Calculated properties

H-passivated Si(100)-2×1 surface made up of H–Si–Si–H dimers, band of the rock of CH3 bonded to N (mixed with the rock of CH3 bonded to C; the lower in wavenumber of 2 such; 2 modes per cell) at the reacting site after the step Si-H* + Hf(NEtMe)4 → Si-NEtMe* + HfH(NEtMe)3, 1.2 nm² cell by r2SCAN+rVV10 (remark: not checked against measurements; this method's intensities are noisy on Si and Ge, and weak ones by twofold or more; the product may have lower forms) → per-cell infrared absorption intensity for light polarized normal to the surface 1.7 km/mol
amorphous oxide with a metal composition of In:Ga:Zn = 1:1:4, H on metal at an O vacancy holding two H (charge +2) by HSE06 on r2SCAN geometries (remark: such values missed their lab check, which had only other elements; a learned potential made the glass) → mean magnitude of the ²H quadrupolar coupling constant C_Q over 4 sites 0.051 MHz, min abs(C_Q) for ²H over 4 sites 0.043 MHz, max abs(C_Q) for ²H over 4 sites 0.062 MHz, spread (1 s.d.) in the absolute value of the nuclear quadrupole coupling constant C_Q of ²H among 4 sites 0.008 MHz
I atom elimination from SI2 upon gas-phase electron capture to leave the SI⁻ anion by r2SCAN-D4//ωB97X-D3(BJ) (remark: not checked against measurements) → thermochemical onset at 0 K -0.86 eV
interstitial Te inside the layer in free-standing monolayer 2H-MoTe2 by rev-vdW-DF2 (remark: the same atoms are lower as another defect; not checked against measurements) → binding energy of the free neutral atom to the sheet (positive if bound) -0.89 eV
MoOF(ads) → MoF(ads) + O(ads) on the Mo(321) surface by non-spin-polarized r2SCAN+rVV10//rev-vdW-DF2 (remark: the same calculation in rev-vdW-DF2 missed its lab check; these minima needn't be the lowest) → activation barrier of the forward step, referenced to the local minimum just before the saddle point 0.236 eV, reverse activation barrier from the local minimum immediately after the transition state 0.623 eV
a Ga vacancy near the interface of Al2O3 on GaN(0001), 0.8 Å into the GaN from interface 1, the Ga face, (0001), of GaN against Al2O3, at a site bonded to 3 N + 1 O by DFT-HSE06 (remark: one site in one model; the defect moves or rebonds away from this site; this method missed its lab check) → Fermi contact coupling of 14N at the atom carrying the most spin, charge state +2 20.3 MHz
transition state of the gas-phase abstraction Ru(EtCp)2 + OH → Ru(cyclo[C(CHCH3)CHCHCHCH])(EtCp) + H2O, doublet path by ωB97X-D3(BJ) → imaginary frequency ν‡ (absolute value) 598 cm^-1, net charge of the first reactant fragment from Hirshfeld population analysis 0.12 e, spin density summed over the first reactant's atoms 0.32
Co(0001) clean surface, reaction aniline → NHPh* + H* (dissociative adsorption), 0.84 nm² cell by r2SCAN+rVV10 → net Bader charge of the reacting N atom at the saddle point -1.11 e, net Bader charge of the reacting H atom at the saddle point -0.02 e
coincidence interface of NiAl(110) with Al-terminated α-Al2O3(0001), matched at 8:5 surface cells, rotated by 0°, Al2O3 strained by -1.8% and -3.7% by DFT-r2SCAN (remark: not checked against measurements; an idealized interface; the partner is strained, as a thick film wouldn't be; a lower structure may exist; the conductor's atoms have changed the termination) → work of cleavage in NiAl, interfacial layer retained at the interface 3.44 J/m²
isolated neutral Y–Hg diatomic system, lowest electronic state found, classical scattering by the repulsive part of the potential, by centre-of-mass energy by scalar-relativistic ωB97M-V (remark: not checked against measurements) → transport cross-section σ_tr at E = 100 eV 5.44 Å², transport cross-section σ_tr at E = 300 eV 3.48 Å², transport cross-section σ_tr at E = 1000 eV 2.01 Å², transport cross-section σ_tr at E = 3000 eV 1.11 Å²
amorphous InGaZnO4 (cooled at 270 K/ps), O atom (bonded to 2 In, 1 Ga and 1 Zn; 2.78 Å from the defect) at interstitial H (charge -1; as H on metal; nearest metals Zn at 1.7 Å, In at 2.0 Å, Zn at 2.1 Å, Ga at 2.7 Å and Ga at 3.4 Å) by DFT-r2SCAN (remark: not checked against measurements; a learned potential made the glass; usually not the lowest form at this charge; without the cell's charged background, about 0.2 eV higher per unit of positive charge; with the core hole its sign may differ) → initial-state O 1s core-level binding energy shift relative to the O average in the defect-free film 0.57 eV, O 1s BE shift (initial state only, same atom, defective minus pristine) -0.05 eV
α-cristobalite SiO2(101) surface with 4.9 NH2/nm², band of the antisymmetric Si-C stretch of CH3 bonded to Si (mixed with the rock of CH3 bonded to Si; symmetric Si-N stretch of NH bonded to two Si; the higher in wavenumber of 2 such; one mode per cell) at the reacting site after the step N-H* + SiMe3(NMe2) → N-SiMe3* + HNMe2, 1.6 nm² cell by DFT-PBEsol (remark: not checked against measurements; one of several forms of this termination; the product may have lower forms; rough, from few k-points) → I_IR per cell (in-plane, x + y) 25 km/mol
Pca2_1 ZrO2:(Y,Ce) with 12.5% Y and 6.25% Ce on the cation sublattice and 3.12% charge-compensating V_O on the O sublattice, stress-free, one quasi-random Zr26Y4Ce2O62 cell by r2SCAN+rVV10 (remark: the polar phase is strongly distorted) → cell length a 5.263 Å, unit-cell edge b 5.147 Å, cell length c 5.143 Å
gaseous Ti(SH)⁺, cation of: (sulfanyl)titanium by ωB97M-V//ωB97X-D3(BJ) → ground-state multiplicity 3
chlorinated m-HfO2(-111) with 9.2 Cl/nm², reaction Hf(OCH3)3* + Cl* → Hf vacancy + HfCl(OCH3)3(g) at a top Hf atom (originally bonded to 4 O and 3 Cl), 1.31 nm² cell by r2SCAN+rVV10 (remark: not checked against measurements; includes the strain of a crowded layer; may include a rearrangement of the surface) → ΔE_des of the etch product 3.33 eV
barium titanium oxide in P4mm, #99, tetragonal perovskite structure, in shear on (001) along [010], other stresses relaxed by DFT-r2SCAN (remark: in r2SCAN the structure is unstable, or nearly so, even before it's strained) → shear force per unit deformed area at 12.2% shear strain 9.68 GPa, shear force per unit deformed area at 13.1% shear strain 9.88 GPa, shear force per unit deformed area at 14% shear strain 9.96 GPa, shear force per unit deformed area at 15.8% shear strain 9.71 GPa, shear force per unit deformed area at 17.5% shear strain 9.00 GPa
Ca-substituted perovskite SrTiO3 (4 Ca on Sr sites per 8 formula units), one quasi-random cell, (110) film clamped to the lattice of SrRuO3, space group P1, pseudocubic axes a ≤ b, single domain at 0 K and fixed strain by DFT-PBEsol (remark: the same calculation in r2SCAN+rVV10 missed its lab check; the perovskite cell's tilts and polarity may come from its cation order; a very soft mode makes the permittivity uncertain normal to the film; functionals give different space groups; for one orientation of the dopants; the cell is polar, so this may be a frozen ferroelectric's response; omits the quantum motion that keeps real SrTiO3 non-polar) → min. principal dielectric constant (static) 38.9, intermediate principal static relative permittivity 219, highest principal value of the static permittivity tensor 700
anatase-type TiO2, (001) film at +3% biaxial strain, space group P41212, the ideal anatase cell's axes a ≤ b by DFT-PBEsol (remark: the same calculation in r2SCAN+rVV10 missed its lab check; r2SCAN+rVV10 missed a lab check of how strain shifts anatase's soft mode) → soft-mode frequency (E ∥ a) 181 cm^-1, frequency of the soft mode polarized along b 181 cm^-1, soft-mode frequency (E ∥ c) 92 cm^-1, proportion of the ionic dielectric response along a arising from the soft phonon 0.89, fraction of the b-axis ionic permittivity due to the soft mode 0.89, soft-mode share of the c-axis lattice permittivity 0.56
amorphous oxide with a metal composition of In:Ga:Zn = 1:2:1, O atom (bonded to 2 Ga and 1 Zn at 1.83 to 2.09 Å), defect-free, quenched sample 2 by HSE06 on r2SCAN geometries (remark: such values missed their lab check; a learned potential made the glass) → ¹⁷O quadrupolar coupling constant C_Q 4.19 MHz
reaction TiCp(NH)Cl3* → TiCpCl3* + NH* on N/Ti-terminated TiN(100) by rev-vdW-DF2 (remark: this method missed its lab check) → transition-state energy relative to the adsorbed reactant 2.33 eV
one Co adatom on the Cu(100) surface biaxially compressed by 1.5% by transition-state theory on PBEsol with r2SCAN+rVV10's prefactor (remark: not checked against measurements; the prefactor is assumed, and may be tenfold off) → adatom-surface atom exchange rate per path at 25 °C 3.8e-05 s⁻¹, adatom-surface atom exchange rate per path at 100 °C 0.099 s⁻¹, adatom-surface atom exchange rate per path at 250 °C 770 s⁻¹, adatom-surface atom exchange rate per path at 400 °C 110000 s⁻¹
the gas-phase reaction Sn(SiMe3)4 → Sn(SiMe3)3 + SiMe3 by a collision-limit estimate on ωB97M(2)//PBE0-D3(BJ) (remark: not checked against measurements) → upper-limit estimate of log10(k_∞ / s⁻¹) at T = 200 °C -10.9, upper-limit estimate of log10(k_∞ / s⁻¹) at T = 300 °C -5.3, upper-limit estimate of log10(k_∞ / s⁻¹) at T = 400 °C -1.4
GaAs(100)-(2×2), ending in As dimers with one H each, band of the bend of AsH bonded to As and two Ga (the lower in wavenumber of 2 such; 4 modes per cell), 1.3 nm² cell by r2SCAN+rVV10 → lowest harmonic frequency in the band 546 cm^-1, ω_harm (highest mode of the band) 554 cm^-1
product complex of the gas-phase reaction Hf(CH3O)(MeCp)2(CH3) + cyclo[NHSiH2NHSiH2] → Hf(cyclo[NSiH2NHSiH2])(MeCp)2(CH3) + CH3OH, singlet; second reactant: a molecular model of a silazane ring of two Si; surface modeled: silicon nitride by ωB97X-D3(BJ) → d(H–O) for the bond formed by the reaction 0.98 Å, MBO(H–O) for the bond formed during the reaction 0.89